fcc calcium / GGA-PBE / elastic stiffness coefficient c44: 13.50 GPa / ν_VRH: 0.302 / isotropic aggregate VP: 4.200 km/s / transverse acoustic velocity vT in polycrystalline form: 2.235 km/s / Debye temperature derived from elastic moduli: 213.5 K; vs observed: C44 14 GPa (single crystal), Poisson's ratio 0.305, longitudinal speed of sound 4180 m/s (α (Cu type, fcc)), transverse speed of sound 2210 m/s (fcc (A1), 348 K), Debye temperature 230 K (fcc, 298 K, calorimetric)